Calculated properties

Task: estimate the LAK on r²SCAN geometries result for an In atom (bonded to 6 O at 2.06 to 2.65 Å) in amorphous indium gallium oxide with an atomic In:Ga ratio of 2:1 (undefected host, quenched structure no. 8) (remark: such values missed their lab check, which had only other elements; a learned potential made the glass; the sign means little, as η is near 1).
Answer: quadrupole coupling C_Q of ¹¹⁵In 219 MHz

Task: estimate the r²SCAN result for an In atom (bonded to 6 O; 3.45 Å from the defect) at interstitial H (charge -1; as a hydroxyl; nearest metals In at 2.5 Å, In at 2.6 Å, In at 2.8 Å, In at 2.9 Å and In at 3.3 Å) in amorphous In2O3 (remark: such values missed their lab check, which had only other elements; a learned potential made the glass; it may ionize in a larger cell; metals trap two of the electrons, and in HSE06 such forms are almost never as stable as charge +1).
Answer: quadrupole coupling C_Q of ¹¹⁵In -225 MHz and field-gradient asymmetry η 0.35

Task: estimate the r²SCAN result for an In atom (bonded to 5 O; to 6 O without the defect; 3.79 Å from the defect) at an O vacancy (charge +2; the missing O was bonded to 2 Ga and 2 Zn; nearest metals Ga at 2.0 Å, Zn at 2.4 Å, Ga at 2.8 Å, Zn at 2.9 Å and Zn at 3.3 Å) in In-Ga-Zn oxide (amorphous, 1:4:1 metal atomic ratio) (remark: such values missed their lab check, which had only other elements; a learned potential made the glass; the sign means little, as η is near 1).
Answer: quadrupole coupling C_Q of ¹¹⁵In 174 MHz and field-gradient asymmetry η 0.90

Task: estimate the LAK on r²SCAN geometries result for an In atom (bonded to 6 O at 2.11 to 2.27 Å) in In-Ga-Zn oxide (amorphous, 1:2:1 metal atomic ratio) (undefected host, quenched structure no. 7) (remark: such values missed their lab check, which had only other elements; a learned potential made the glass).
Answer: quadrupole coupling C_Q of ¹¹⁵In -124 MHz

Task: estimate the HSE06 on r²SCAN geometries result for an In atom (with a share of the trapped electrons; neighbours O at 2.15, 2.21 and 2.22 Å; nearest metal Ga at 2.69 Å; 3.52 Å from the defect) at interstitial H (charge -1; as a hydroxyl; nearest metals Ga at 2.6 Å, Ga at 2.6 Å, In at 2.6 Å, Ga at 2.6 Å and In at 2.7 Å) in In-Ga-Zn oxide (amorphous, 3:2:1 metal atomic ratio) (remark: such values missed their lab check, which had only other elements; a learned potential made the glass; it may ionize in a larger cell; metals trap two of the electrons, and in HSE06 such forms are almost never as stable as charge +1).
Answer: quadrupole coupling C_Q of ¹¹⁵In -220 MHz and field-gradient asymmetry η 0.59

Q: What does LAK on r²SCAN geometries give for an In atom (bonded to 5 O at 2.05 to 2.30 Å) in amorphous indium zinc oxide with an atomic In:Zn ratio of 5:1 (undefected host, quenched structure no. 6) (remark: such values missed their lab check, which had only other elements; a learned potential made the glass)?
A: The quadrupole coupling C_Q of ¹¹⁵In is -245 MHz.

Q: What does HSE06 on r²SCAN geometries give for an In atom (neighbours O at 2.10, 2.12, 2.15 and 2.23 Å; H at 1.84 Å; nearest metal In at 3.17 Å; 1.84 Å from the defect) at an O vacancy holding two H (charge 0; as two H on metals; the missing O was bonded to 3 In and 1 Zn; nearest metals In at 2.2 Å, Zn at 2.2 Å, In at 2.3 Å, In at 2.5 Å and Ga at 3.2 Å) in In-Ga-Zn oxide (amorphous, 4:1:1 metal atomic ratio) (remark: such values missed their lab check, which had only other elements; a learned potential made the glass)?
A: The quadrupole coupling C_Q of ¹¹⁵In is 321 MHz and the field-gradient asymmetry η is 0.72.

Q: What does r²SCAN give for an In atom (bonded to 6 O; 3.23 Å from the defect) at an O vacancy with one H 3.6 Å away (charge -1; as H on metal; the missing O was bonded to 3 In and 1 Zn; the metals nearest to the vacant site are In at 1.7 Å, In at 2.0 Å, In at 2.3 Å, In at 3.5 Å and In at 3.9 Å) in In-Ga-Zn oxide (amorphous, 10:1:1 metal atomic ratio) (remark: such values missed their lab check, which had only other elements; a learned potential made the glass; it may ionize in a larger cell; metals trap two of the electrons, and in HSE06 such forms are almost never as stable as charge +1)?
A: The quadrupole coupling C_Q of ¹¹⁵In is -182 MHz and the field-gradient asymmetry η is 0.30.

Task: estimate the LAK on r²SCAN geometries result for an In atom (bonded to 5 O at 2.06 to 2.20 Å) in amorphous indium gallium oxide with an atomic In:Ga ratio of 1:1 (undefected host, quenched structure no. 7) (remark: such values missed their lab check, which had only other elements; a learned potential made the glass).
Answer: quadrupole coupling C_Q of ¹¹⁵In 249 MHz

Task: estimate the LAK on r²SCAN geometries result for an In atom (bonded to 4 O and 1 H; to 5 O without the defect; 2.15 Å from the defect) at an O vacancy holding one H (charge +1; as H on metal; the missing O was bonded to 4 In and 1 Zn; nearest metals Zn at 2.1 Å, In at 2.3 Å, In at 2.3 Å, In at 2.5 Å and In at 2.7 Å) in amorphous indium zinc oxide with an atomic In:Zn ratio of 2:1 (remark: such values missed their lab check, which had only other elements; a learned potential made the glass).
Answer: quadrupole coupling C_Q of ¹¹⁵In -251 MHz

Q: What does LAK on r²SCAN geometries give for an In atom (bonded to 5 O; 3.31 Å from the defect) at an O vacancy holding one H (charge +1; as H on metal; the missing O was bonded to 1 In and 3 Zn; nearest metals In at 1.8 Å, Zn at 2.1 Å, Zn at 2.2 Å, Zn at 2.2 Å and In at 3.3 Å) in amorphous indium zinc oxide with an atomic In:Zn ratio of 1:3 (remark: such values missed their lab check, which had only other elements; a learned potential made the glass)?
A: The quadrupole coupling C_Q of ¹¹⁵In is 285 MHz.

Task: estimate the r²SCAN result for an In atom (bonded to 5 O and 1 H; to 6 O without the defect; 2.30 Å from the defect) at interstitial H (charge -1; as H on metal; nearest metals In at 1.8 Å, In at 2.1 Å, In at 2.3 Å, In at 2.8 Å and In at 3.5 Å) in amorphous In-Ga oxide (In:Ga = 3:1) (remark: such values missed their lab check, which had only other elements; a learned potential made the glass; usually not the lowest form at this charge).
Answer: quadrupole coupling C_Q of ¹¹⁵In 166 MHz and field-gradient asymmetry η 0.22

Task: estimate the r²SCAN with semicore states result for an In atom (bonded to 5 O at 2.05 to 2.21 Å) in amorphous In-Ga oxide (In:Ga = 1:5) (defect-free, quenched sample 8) (remark: such values missed their lab check, which had only other elements; a learned potential made the glass).
Answer: quadrupole coupling C_Q of ¹¹⁵In 270 MHz

Task: estimate the LAK on r²SCAN geometries result for an In atom (bonded to 5 O; 3.18 Å from the defect) at an O vacancy holding one H (charge -1; as H on metal; the missing O was bonded to 3 In and 1 Zn; nearest metals Zn at 1.7 Å, In at 1.9 Å, In at 2.7 Å, Zn at 3.1 Å and In at 3.2 Å) in In-Ga-Zn oxide (amorphous, 5:1:6 metal atomic ratio) (remark: such values missed their lab check, which had only other elements; a learned potential made the glass; metals trap two of the electrons, and in HSE06 such forms are almost never as stable as charge +1).
Answer: quadrupole coupling C_Q of ¹¹⁵In -184 MHz

Q: What does r²SCAN with semicore states give for an In atom (bonded to 5 O at 2.05 to 2.52 Å) in In-Ga-Zn oxide (amorphous, 2:3:1 metal atomic ratio) (undefected host, quenched structure no. 8) (remark: such values missed their lab check, which had only other elements; a learned potential made the glass)?
A: The quadrupole coupling C_Q of ¹¹⁵In is 221 MHz.

Q: What does r²SCAN give for an In atom (bonded to 5 O and 1 H; to 5 O without the defect; 1.98 Å from the defect) at an O vacancy holding one H (charge -1; as H on metal; the missing O was bonded to 1 Ga and 2 Zn; nearest metals Zn at 1.6 Å, Ga at 1.6 Å, Zn at 2.6 Å, Zn at 2.7 Å and Zn at 3.4 Å) in In-Ga-Zn oxide (amorphous, 2:1:1 metal atomic ratio) (remark: such values missed their lab check, which had only other elements; a learned potential made the glass; it may ionize in a larger cell; metals trap two of the electrons, and in HSE06 such forms are almost never as stable as charge +1)?
A: The quadrupole coupling C_Q of ¹¹⁵In is 197 MHz and the field-gradient asymmetry η is 0.65.

Q: What does r²SCAN give for an In atom (neighbours O at 2.08, 2.11, 2.14, 2.17 and 2.21 Å; nearest metal Zn at 3.00 Å; 2.44 Å from the defect) at an O vacancy (charge +2; the missing O was bonded to 3 In and 1 Zn; nearest metals Zn at 2.2 Å, In at 2.4 Å, In at 2.5 Å, In at 2.6 Å and In at 3.0 Å) in In-Ga-Zn oxide (amorphous, 5:1:3 metal atomic ratio) (remark: such values missed their lab check, which had only other elements; a learned potential made the glass)?
A: The quadrupole coupling C_Q of ¹¹⁵In is 202 MHz and the field-gradient asymmetry η is 0.48.

Task: estimate the HSE06 on r²SCAN geometries result for an In atom (neighbours O at 2.03, 2.07, 2.08 and 2.13 Å; nearest metal In at 3.08 Å; 2.61 Å from the defect) at an O vacancy (charge +2; the missing O was bonded to 1 In and 3 Zn; nearest metals Zn at 1.9 Å, Zn at 2.4 Å, Zn at 2.4 Å, In at 2.6 Å and Zn at 3.1 Å) in In-Ga-Zn oxide (amorphous, 2:1:2 metal atomic ratio) (remark: such values missed their lab check, which had only other elements; a learned potential made the glass).
Answer: quadrupole coupling C_Q of ¹¹⁵In 420 MHz and field-gradient asymmetry η 0.48

Q: What does LAK on r²SCAN geometries give for an In atom (with a share of the trapped electrons; neighbours O at 2.12, 2.17 and 2.33 Å; nearest metal Zn at 2.62 Å; 2.9 Å from the defect) at interstitial H (charge -1; as a hydroxyl; nearest metals Zn at 2.5 Å, Ga at 2.7 Å, In at 2.7 Å, Zn at 2.7 Å and In at 2.9 Å) in In-Ga-Zn oxide (amorphous, 3:1:1 metal atomic ratio) (remark: such values missed their lab check, which had only other elements; a learned potential made the glass; it may ionize in a larger cell; metals trap two of the electrons, and in HSE06 such forms are almost never as stable as charge +1)?
A: The quadrupole coupling C_Q of ¹¹⁵In is -336 MHz and the field-gradient asymmetry η is 0.53.

Q: What does HSE06 on r²SCAN geometries give for an In atom (bonded to 6 O; to 7 O without the defect; 2.45 Å from the defect) at an O vacancy (charge +2; the missing O was bonded to 2 In and 2 Ga; nearest metals In at 2.0 Å, Ga at 2.3 Å, Ga at 2.4 Å, In at 2.5 Å and In at 3.5 Å) in amorphous indium gallium oxide with an atomic In:Ga ratio of 1:2 (remark: such values missed their lab check, which had only other elements; a learned potential made the glass)?
A: The quadrupole coupling C_Q of ¹¹⁵In is -157 MHz.

Task: estimate the r²SCAN result for an In atom (bonded to 6 O; 3.84 Å from the defect) at interstitial H (charge +1; as a hydroxyl; nearest metals Ga at 2.4 Å, Zn at 2.5 Å, Ga at 3.2 Å, Ga at 3.3 Å and In at 3.4 Å) in amorphous InGaZnO4 (cooled at 270 K/ps) (remark: such values missed their lab check, which had only other elements; a learned potential made the glass).
Answer: quadrupole coupling C_Q of ¹¹⁵In -179 MHz and field-gradient asymmetry η 0.16

Q: What does r²SCAN give for an In atom (bonded to 6 O; 3.42 Å from the defect) at interstitial H (charge +1; as a hydroxyl; nearest metals Zn at 2.3 Å, In at 2.5 Å, In at 2.6 Å, In at 2.8 Å and In at 2.9 Å) in amorphous indium zinc oxide with an atomic In:Zn ratio of 1:2 (remark: such values missed their lab check, which had only other elements; a learned potential made the glass)?
A: The quadrupole coupling C_Q of ¹¹⁵In is -142 MHz and the field-gradient asymmetry η is 0.55.

Q: What does LAK on r²SCAN geometries give for an In atom (bonded to 6 O at 2.14 to 2.58 Å) in In-Ga-Zn oxide (amorphous, 1:1:2 metal atomic ratio) (undefected host, quenched structure no. 7) (remark: such values missed their lab check, which had only other elements; a learned potential made the glass)?
A: The quadrupole coupling C_Q of ¹¹⁵In is 230 MHz.

Task: estimate the LAK on r²SCAN geometries result for an In atom (bonded to 6 O at 2.12 to 2.31 Å) in amorphous In-Ga-Zn oxide (In:Ga:Zn = 2:1:3) (defect-free, quenched sample 4) (remark: such values missed their lab check, which had only other elements; a learned potential made the glass; the sign means little, as η is near 1).
Answer: quadrupole coupling C_Q of ¹¹⁵In 165 MHz